DFT results

Compound & Space group & System & Theory & Remark & Surface energy σ [J/m2] \\
\hline
IrAgGe2 & Pmn21 & (100) surface, 7.4 Å film & optB88-vdW & doubtful: it includes the strain energy of another functional's geometry & 0.89 \\
Hf4ZrC2N3 & I4mm & (110) surface, 4.6 Å film & r2SCAN meta-GGA & - & 1.79 \\